Computed values

Task: estimate the r2SCAN+rVV10 result for Sr2BaAsN [P4/mmm, tetragonal].
Answer: quadrupole coupling size (Sr) 174 MHz, highest NQR line (Sr) 28.9 MHz, field gradient Vzz (As) 6.74 ×10²¹ V/m², field gradient's asymmetry (As) 0.00, quadrupole coupling size (As) 50.7 MHz and highest NQR line (As) 25.3 MHz